Crystal & Space group & Case & Theory & Result & observed \\
\hline
CaZnHgF6 & Imm2 & - & PBEsol+D3(BJ) & calculated smallest valence-to-conduction band gap at the same k-point 2.735 eV & - \\
monoclinic arsenic triselenide & - & -2% uniaxial strain along [001] & DSH & calculated smallest valence-to-conduction band gap at the same k-point 2.449 eV & unstrained As2Se3 (phase not stated): smallest direct gap 2.2 eV (single crystal, optical absorption and photoconduction) \\
Pt$_{3}$Au$_{6}$ZnHg$_{2}$ & Cmm2 & -1% biaxial strain in the (100) plane & PBEsol & lowest zone-center optical phonon frequency (negative if imaginary) 49.73 cm⁻¹ & - \\
ordered Mg$_{0.5}$Zn$_{1.5}$Ni & P6/mmm & - & PBEsol & K$_{0}$ 115 GPa & - \\